Q: What does revPBE+D3(BJ) give for Mg2Sb in Fm-3m, No. 225 (remark: without LO-TO splitting)?
A: The highest phonon wavenumber at q = 0 (without LO–TO splitting) is 212 1/cm.

Task: estimate the GGA-PBE result for Hf2ZrNi3Si3 in P2_1/m, No. 11.
Answer: largest local spin magnetic moment μ_spin 0.000 μB